Within RPBE, a single Zr adatom at a type-A step edge (square microfacet) of Ni(111) is found to have a distance to the nearest Ni atom (at the step's foot) of 2.47 Å, a Bader charge (at the step's foot) of 1.26 e and a magnitude of its Hirshfeld spin moment (at the step's foot) of 0.29 μB.